Simulation summary

B2 IrY (Pm-3m, No. 221); the RPA on a reaction (on r2SCAN's orbitals); RPA reaction energy for release of solid Y 0.94 eV per Y atom